Compound; Space group; Case; Method; Remark; Result
cuprite (Cu2O); -; C replacing O (CO), each chemical potential set to the energy per atom of the pure element; r2SCAN with HSE06 band edges; not checked against measurements; "defect formation energy with EF halfway between the VBM and CBM 4.79 eV; preferred defect charge q with the electron chemical potential at mid-gap 0.00 e"
gaseous Co(CO)(NO)(OH2); -; name: aqua(carbonyl)(nitrosyl)cobalt; ωB97M-V//ωB97X-D3(BJ); "not checked against measurements; spin-contaminated; not a one-electron transition, so may not be a spectrum's first strong band"; anion VDE (anion is a weakly bound complex of fragments) 2.36 eV
clean (111) facet of Cu; -; "reaction RuCp2 → C10H9Ru* + H* (by C-H scission; RuCp2 = bis(cyclopentadienyl)ruthenium) at a full inhibitor layer of pyridine (bound by pyridine → C5H4N* + ½ H2; 4.7 per nm²), surface cell area 1.48 nm², p = 10 Pa"; transition-state theory on r2SCAN+rVV10; "not checked against measurements; from a constrained structure, not a true saddle; the inhibitors move aside, over an unknown barrier; with estimated vibrations"; "Arrhenius Ea of the reaction from the adsorbed state at 250 °C 4.52 eV; base-10 logarithm of the Arrhenius A factor for reaction from the adsorbed precursor state in s⁻¹ at 250 °C 12.7; log10[k(250 °C)/s⁻¹] for the adsorbed precursor state reacting -30.9; log10 of the reaction probability at 250 °C -42.4"
(Sc, V) co-doped monoclinic ZrO2 (P21/c) with 6.25% Sc and 6.25% V on the cation sites; -; zero external stress, random alloy modelled by one Zr28Sc2V2O64 SQS; DFT (r2SCAN); not checked against measurements; "smallest pseudocubic lattice constant 5.126 angstrom; pseudocubic lattice parameter bpc, with apc ≤ bpc ≤ cpc 5.180 angstrom; longest pseudocubic lattice parameter 5.358 angstrom"
clean (110) facet of W; -; "reaction [C2H5O]* + HfCp2Me2 → Me* + [C2H5O]Hf(C5H5)2Me (HfCp2Me2 = bis(cyclopentadienyl)dimethylhafnium) at a full inhibitor layer of ethanol (bound by EtOH → C2H5O* + ½ H2; 6.7 per nm²), surface cell area 1.48 nm², p = 10 Pa"; transition-state theory on rev-vdW-DF2//r2SCAN+rVV10; "not checked against measurements; a higher saddle may lie on the way; an inhibitor lifts off the surface, over an unknown barrier; from a constrained structure, not a true saddle; includes a rearrangement of the surface; the separated products may be too high; the top may be a constrained point on the way into the layer; with estimated vibrations"; "log10 of the site-normalized net reaction rate in s⁻¹ at 150 °C, with competing channels neglected -26.6; log10 of the site-normalized net reaction rate in s⁻¹ at 250 °C, with competing channels neglected -22.3; log10 of the site-normalized net reaction rate in s⁻¹ at 350 °C, with competing channels neglected -19.3"
amorphous In-Ga-Zn-O (In:Ga:Zn = 2:2:1); -; O atom (bonded to 1 In and 2 Ga at 1.87 to 2.14 Å), sample 3, generated by quenching, no defect introduced; DFT (r2SCAN); "such values missed their lab check; a learned potential made the glass"; "nuclear quadrupole coupling constant C_Q of ¹⁷O 5.22 MHz; quadrupolar asymmetry 0.40"
the reaction NiCp(NO)* → Ni(Cp)* + NO* on Ni/Si-terminated NiSi(010) (axes b < a < c); -; -; r2SCAN+rVV10//rev-vdW-DF2; this method puts whole depositions too far uphill; energy change of the surface reaction, each species adsorbed on its own -0.90 eV
β-Si3N4(0001) functionalized with NH2 at 6.0/nm² and NH at 6.0/nm²; -; "band of the symmetric N-H stretch of hydrogen-bonded NH2 bonded to Si (one mode per cell) at the reacting site before the step N-MoF5* + NH3 → N-MoF4(NH2)* + HF (earlier: MoF6 binds at N-H and loses F as HF; one surface proton had also moved), slab model with a cell area of 1.5 nm²"; DFT (PBEsol); such values missed their lab check in r2SCAN+rVV10; ν̃_harm 3346 1/cm
dimerized Si(100) (2×1) with a monolayer of Cl, one on each dimer atom; -; "C atom (in CH3; bonded to 3 H, and to Si of the surface) of reacted AlMe2Cl (split into CH3AlCl2 (with Cl from the slab, with no bond to the surface) and CH3 (on Si)), adsorbed at a surface density of 0.85 × 10¹⁴ per cm²"; PBEsol ΔSCF on r2SCAN+rVV10 geometries; "its lab check passed, but had no case like this; other products may be lower"; EB(C 1s) (adsorbate-free surface E_vac = 0, calibrated to one experimental line) 289.40 eV
a-InGaZnO4; -; "O atom (bonded to 3 In and 1 Zn; 2.62 Å from the defect) at an O vacancy (charge 0; the missing O was bonded to 3 In and 1 Zn; nearest metals In at 1.5 Å, In at 2.0 Å, In at 2.4 Å, Zn at 2.5 Å and Zn at 3.1 Å)"; DFT (r2SCAN); "such values missed their lab check; a learned potential made the glass"; "nuclear quadrupole coupling constant C_Q of ¹⁷O 3.21 MHz; quadrupolar asymmetry 0.12"
O-deficient, Sc-doped monoclinic Hf0.75Zr0.25O2 (P21/c), 6.25% of cation sites holding Sc and 1.56% of O sites empty for charge neutrality; -; zero external stress, random alloy modelled by one Hf23Zr7Sc2O63 SQS; DFT (PBEsol); not checked against measurements; "smallest pseudocubic lattice constant 5.112 angstrom; pseudocubic lattice parameter bpc, with apc ≤ bpc ≤ cpc 5.175 angstrom; longest pseudocubic lattice parameter 5.277 angstrom"
dissociation of adsorbed CH3N(C)CH2 into adsorbed CH2N(C)CH2 and an adsorbed H atom on Ni-terminated δ-Ni2Si(100) (axes b < a < c); -; -; optB88-vdW//rev-vdW-DF2; the same calculation in rev-vdW-DF2 missed its lab check; transition-state energy relative to the adsorbed reactant 0.98 eV
tetragonal (P42/nmc) HfO2 with Al on 6.25% of the cation sites, Ti on 3.12% of the cation sites and compensating vacancies on 1.56% of the O sites; -; stress-free, one quasi-random Hf29Al2TiO63 cell; r2SCAN+rVV10; "not checked against measurements; the tetragonal cell is distorted, and is tetragonal only on average"; calculated band gap Eg (counting any defect levels) 3.51 eV
C; Fd-3m; substitutional Be atom (BeC), charge-state-specific ground-state geometry; hybrid DFT (HSE06); the spin is unsure; "P_min (q = 0), lowest principal value of the elastic dipole tensor Pij (P > 0 for expansion) 9.5 eV; median of the three elastic dipole tensor eigenvalues for the defect with charge 0 (positive when the crystal tends to expand) 9.5 eV; maximum eigenvalue of the elastic dipole tensor Pij for q = 0 (positive = expansive) 18.5 eV"
Ta on Mo's site beside O on S's site in free-standing monolayer 2H-MoS2; -; -; hybrid DFT (HSE06); not checked against measurements; binding energy for neutral pair from neutral constituents (energy released on pairing) 0.40 eV
Al7BN8; Cm; Sb replacing Al (SbAl), atomically ordered alloy, substitution at the 4b Wyckoff site, 4 neighbouring N atoms, average site–N distance 1.90 Å; hybrid DFT (HSE06); "a charge may not be stable; the carriers may be the host's own; the host's gap may be too narrow"; "(2−/3−) defect level above the top of the valence band 5.01 eV; (2−/3−) defect level below the bottom of the conduction band 0.04 eV"